Calculated properties

tetragonal ScPdAuAg in I-4m2, tetragonal, neutral missing silver atom (v_Ag), 32-atom supercell by r2SCAN meta-GGA → average nearest-neighbor outward relaxation at the defect site -0.044 Å, largest host-atom relaxation distance 0.106 Å